First-principles data

| formula | space group | theory | result |
|---|---|---|---|
| Fr2Au2S3 | #15 | r2SCAN+rVV10 | Vzz(Au) -57.7 ×10²¹ V/m²; (Vxx − Vyy)/Vzz at the Au site 0.10; absolute value of the nuclear quadrupole coupling constant of gold 764 MHz; highest Au NQR frequency 382 MHz |
| PbMnIrO6 | #163 | r2SCAN+U | Vzz(Ir) 11.5 ×10²¹ V/m²; (Vxx − Vyy)/Vzz at the Ir site 0.00; absolute value of the nuclear quadrupole coupling constant of iridium 226 MHz; highest Ir NQR frequency 113 MHz |
| Sc3MgIr2 | #123 | r²SCAN | Vzz(Ir) 7.94 ×10²¹ V/m²; (Vxx − Vyy)/Vzz at the Ir site 0.00 |
| PtAuBi6 | #148 | r2SCAN+rVV10 | Vzz(Pt) 1.64 ×10²¹ V/m²; (Vxx − Vyy)/Vzz at the Pt site 0.00; Vzz(Au) 11.7 ×10²¹ V/m²; (Vxx − Vyy)/Vzz at the Au site 0.00; absolute value of the nuclear quadrupole coupling constant of gold 155 MHz; highest Au NQR frequency 77.6 MHz |
| Ag2PbAuBr8 | #10 | r2SCAN+rVV10 | Vzz(Ag) 4.88 ×10²¹ V/m²; Vzz(Au) -15.6 ×10²¹ V/m²; (Vxx − Vyy)/Vzz at the Au site 0.31 |
| Ta4Ir | #87 | r²SCAN | Vzz(Ir) 22.1 ×10²¹ V/m²; (Vxx − Vyy)/Vzz at the Ir site 0.00 |
| LaCeAg2Sb4 | #99 | r2SCAN+rVV10 | Vzz(La) 3.57 ×10²¹ V/m²; (Vxx − Vyy)/Vzz at the La site 0.00; absolute value of the nuclear quadrupole coupling constant of lanthanum 17.8 MHz; highest La NQR frequency 3.81 MHz; Vzz(Ag) 0.78 ×10²¹ V/m²; (Vxx − Vyy)/Vzz at the Ag site 0.97 |
| ZrAuB | #63 | r²SCAN | Vzz(Au) -9.00 ×10²¹ V/m²; (Vxx − Vyy)/Vzz at the Au site 0.29 |